Computed values

crystal  space group  method  mean atomic volume [Å^3/atom]
Ga₄PAs₂Sb  #82  DFT (PBEsol)  23.3